DFT results

compound  functional  result
1L-Mo<sub>0.25</sub>W<sub>0.75</sub>Te<sub>2</sub>/1L-WSe<sub>2</sub>  r2SCAN+rVV10 with HSE06 band edges  conduction-band edge of Mo<sub>0.25</sub>W<sub>0.75</sub>Te<sub>2</sub> above that of WSe<sub>2</sub> -0.115 eV
1L-BiOCl/1L-WSe<sub>2</sub>  r2SCAN+rVV10 with HSE06 band edges  conduction-band edge of BiOCl above that of WSe<sub>2</sub> -1.15 eV
1L-MgBr<sub>2</sub>/1L-ZrS<sub>2</sub>  r2SCAN+rVV10 with HSE06 band edges  conduction-band edge of MgBr<sub>2</sub> above that of ZrS<sub>2</sub> 2.88 eV
MoSeS on PtSeTe  r2SCAN+rVV10 with HSE06 band edges  conduction-band edge of MoSeS above that of PtSeTe -0.507 eV
1L-WTeS/1L-phosphorene  r2SCAN+rVV10 with HSE06 band edges  conduction-band edge of WTeS above that of phosphorene -0.542 eV
1L-HfNBr/1L-SnS  r2SCAN+rVV10 with HSE06 band edges  conduction-band edge of HfNBr above that of SnS -1.11 eV
1L-CdCl<sub>2</sub>/1L-PtTe<sub>2</sub>  r2SCAN+rVV10 with HSE06 band edges  conduction-band edge of CdCl<sub>2</sub> above that of PtTe<sub>2</sub> 0.385 eV
1L-CdBr<sub>2</sub>/1L-MoSe<sub>2</sub>  r2SCAN+rVV10 with HSE06 band edges  conduction-band edge of CdBr<sub>2</sub> above that of MoSe<sub>2</sub> 0.291 eV
SrFI on MoSSe  r2SCAN+rVV10 with HSE06 band edges  conduction-band edge of SrFI above that of MoSSe 1.84 eV